Computed values

Task: estimate the r²SCAN result for GaN:Hf (P6₃mc) with [Hf] = 6.1×10²⁰ cm⁻³ (1.39% of Ga sites) (periodic dopants in the neutral charge state, lattice vectors of the r2SCAN-relaxed undoped host, spin-orbit effects omitted) (remark: not checked against measurements).
Answer: avg. energy of the Hf d level in the CB (vs. VBM) 4.49 eV, lowest energy of the hafnium d level in the conduction band, referenced to the top of the valence band 4.30 eV, high-energy edge of the hafnium d level in the conduction band, measured from the top of the valence band 4.74 eV, occupied fraction of the conduction-band hafnium d level 0.0 % and Hf-projected weight of the Hf d resonance in the conduction band 43 %

Q: What does LAK on r2SCAN geometries give for R3m-structured InGaZnO₄ with 4.9×10²⁰ Hf atoms per cubic centimeter in place of 4% of its Zn atoms (gallium and zinc occupying different crystal layers, neutral dopant superlattice, r2SCAN cell parameters of the undoped host, SOC excluded) (remark: not checked against measurements)?
A: The avg. energy of the Hf d level in the CB (vs. VBM) is 5.37 eV, the lowest energy of the hafnium d level in the conduction band, referenced to the top of the valence band is 5.24 eV, the high-energy edge of the hafnium d level in the conduction band, measured from the top of the valence band is 5.45 eV, the occupied fraction of the conduction-band hafnium d level is 0.0 % and the Hf-projected weight of the Hf d resonance in the conduction band is 42 %.